First-principles data

## Ba2TiSi2O8 (space group P4bm), +4.5% biaxial strain in the (001) plane
r²SCAN results
hole mass (harmonic mean over directions): 2.671 m_e
mean in-plane stress, positive in tension: 9.849 GPa

## SnSi7C8 (space group Cm), +1.5% shear strain between [001] and [010]
GFN1-xTB (tight binding) results
hole mass (harmonic mean over directions): 1.167 m_e
energy relative to the unstrained cell: 1.013 meV/atom
shear stress: 1.882 GPa

## GaAl5Sb6 (space group #8)
optB88-vdW results
hole mass (harmonic mean over directions): 0.151 m_e

## AuAlTi2O6 (space group Pmm2)
LDA+U results
remark: doubtful
hole mass (harmonic mean over directions): 6.830 m_e

## cubic perovskite KPbCl3
WC results
hole mass (harmonic mean over directions): 0.172 m_e

## MgCd2ZnTe4 (space group Pm), at 4.5 GPa
PBEsol results
hole mass (harmonic mean over directions): 0.240 m_e

## Ba2SrZr3O9 (space group #38), in the unit cell of Ba2SrTi3O9
PBEsol results
hole mass (harmonic mean over directions): 0.659 m_e

## Ge2Sb2SeTe4 (space group #8)
PBE results
remark: doubtful: the gap is so narrow that the bands may be inverted
hole mass (harmonic mean over directions): 0.152 m_e